According to HSE06 hybrid DFT, InAl5As3Bi3 (P3m1) (remark: doubtful: the gap is so narrow that the bands may be inverted) has an effective mass of electrons of 0.04 m₀.

At the r2SCAN+rVV10 level, CaH2S2 (P-3m1) shows a cell volume per atom of 19.0 Å^3/atom.

According to PET-OMat-S (machine-learned potential), TiTa2 (P63/mmc) has a cell volume per atom of 18.9 Å^3/atom.

According to r2SCAN meta-GGA, TiNi5 (C2/m) has a cell volume per atom of 11.1 Å^3/atom.

According to PET-OMAD-S (machine-learned potential), CaAu2Se2 (P-3m1) (remark: without LO-TO splitting) has a highest phonon wavenumber at q = 0 (without LO–TO splitting) of 185 cm⁻¹.

At the WC level, ScMnPt2 (P4/mmm) (-3.6% (001) biaxial strain) shows a cell volume per atom of 14.9 Å^3/atom.

At the r2SCAN meta-GGA level, In2Ga3P4Sb (Cm) (uniaxially strained by -1.2% along [010]) shows a calculated band gap of 0.99 eV.

According to r2SCAN meta-GGA, Ca2Au3Ga (R-3m) (keeping the Ca2Pd3Ga lattice) has a bulk modulus K of 132 GPa.

According to r2SCAN meta-GGA, LaCo2P (Cmmm) (ferromagnetic order) has a total magnetic moment per atom of 0.19 μB per atom.

At the DFT (PBEsol) level, HgSnSe (P21/m) (keeping the HgGeSe lattice) shows a R at 589 nm of 61.58 %, a refractive index n (λ = 589 nm) of 3.941, a k (589 nm) of 4.076, a refractive index n (λ = 193 nm) of 1.052 and a k (193 nm) of 1.867.

According to DFT (PBEsol), SrCoGaO6 (P-31c) has a largest atomic spin magnetic moment of 1.344 μB and a relative energy vs. P312 ordering of -0.143 meV atom⁻¹.

According to PET-OMat-S (machine-learned potential), Sr6FeCoC8 (P-1) (remark: without LO-TO splitting) has a highest phonon wavenumber at q = 0 (without LO–TO splitting) of 1612 cm⁻¹.